CaHf4N6 (space group C2/m), (10-1) surface by r²SCAN => valence band maximum below the vacuum level 3.92 eV
Ca2Mn(PO4)2·2H2O (space group P-1, #2), (001)-oriented surface by r²SCAN+U+rVV10 => valence band maximum below the vacuum level 6.04 eV
ZrSe5 (space group Cmcm), (010) surface by r²SCAN+D4 => valence band maximum below the vacuum level 5.31 eV
perovskite LuGaO3, (121)-oriented surface by r²SCAN => valence band maximum below the vacuum level 6.57 eV
SrAg2SiS4 (space group I-42m, #121), (100)-oriented surface by r²SCAN+rVV10 => valence band maximum below the vacuum level 5.33 eV
Hg2TeS (space group Cm, #8), (010)-oriented surface by r²SCAN+rVV10 => valence band maximum below the vacuum level 5.40 eV
In3AlO6 (space group R-3), (21-34) surface by r²SCAN => valence band maximum below the vacuum level 5.56 eV
Zn2BeO3 (space group Imm2, #44), (100)-oriented surface by r²SCAN => valence band maximum below the vacuum level 6.28 eV
Sc2(SeO3)3 (space group P63/m, #176), (10-11)-oriented surface by r²SCAN => valence band maximum below the vacuum level 7.06 eV
CuCdGaS3 (space group C2221, #20), (011)-oriented surface by r²SCAN => valence band maximum below the vacuum level 5.48 eV
La2W3O12 (space group C2/c, #15), (010)-oriented surface by r²SCAN => valence band maximum below the vacuum level 7.73 eV
La2ZnTiO6 (space group P21/c, #14), (010)-oriented surface by r²SCAN+rVV10 => valence band maximum below the vacuum level 6.04 eV
Tl2HgSnSe4 (space group I-42m), (110) surface by r²SCAN+rVV10 => valence band maximum below the vacuum level 4.59 eV
Pb2V3O9 (space group Cc, #9), (010)-oriented surface by r²SCAN+U => valence band maximum below the vacuum level 6.43 eV
Ba3Sb4 (space group Fdd2, #43), (010)-oriented surface by r²SCAN+rVV10 => valence band maximum below the vacuum level 3.48 eV
RbNa2Bi (space group Pmmn), (011) surface by r²SCAN+rVV10 => valence band maximum below the vacuum level 2.47 eV
Ti2GeO6 (space group Ibam, #72), (100)-oriented surface by r²SCAN+rVV10 => valence band maximum below the vacuum level 7.63 eV
dehydroxylated pyrophyllite (Al2Si4O11) (space group P-1, #2), (001)-oriented surface by r²SCAN+rVV10 => valence band maximum below the vacuum level 7.27 eV
Al27AsP26 (space group F-43m, #216), (110)-oriented surface by r²SCAN => valence band maximum below the vacuum level 5.94 eV
Mg3HgTe4 (space group I-42m, #121), (102)-oriented surface by r²SCAN+rVV10 => valence band maximum below the vacuum level 5.84 eV
MgC20N2F28 (space group P-1, #2), (110)-oriented surface by r²SCAN+rVV10 => valence band maximum below the vacuum level 6.36 eV
orthorhombic CaZrO3, (100)-oriented surface by r²SCAN+U => valence band maximum below the vacuum level 6.13 eV
BaSm2Te4 (space group Pnma, #62), (100)-oriented surface by r²SCAN (remark: 4f levels left out) => valence band maximum below the vacuum level 4.65 eV
Ba4Zr3O10 (space group I4/mmm, #139), (001)-oriented surface by r²SCAN => valence band maximum below the vacuum level 4.07 eV